Computed values

r2SCAN run on YTe2I2, 2D form finished: valence band maximum below the vacuum level = 5.81 eV